First-principles data

cesium manganese bromide (space group P6<sub>3</sub>/mmc, no. 194) by LDA+U (remark: not the ground state) → largest single-site spin moment (m<sub>max</sub>) 4.599 μB [expt.: ordered moment 3.5 μB (CsNiCl3 type, for Mn, 4.5 K)]